PBEsol run on Cu2Na2SSe (space group Amm2) finished: lowest Γ-point phonon frequency excluding acoustic modes (imaginary reported as negative) = 10.02 cm-1
HSE06 run on AlIn2P2Sb (space group P3m1) finished: lowest Γ-point phonon frequency excluding acoustic modes (imaginary reported as negative) = 42.51 cm-1
PBEsol run on Mg2Hg2S3Se (space group Pmm2), on the lattice of Cd2Mg2S3Se finished: lowest Γ-point phonon frequency excluding acoustic modes (imaginary reported as negative) = 24.48 cm-1
MACE-MPA-0+D3(BJ) (machine-learned potential) run on HfSnO4 (space group Pmmm) finished: lowest Γ-point phonon frequency excluding acoustic modes (imaginary reported as negative) = 60.11 cm-1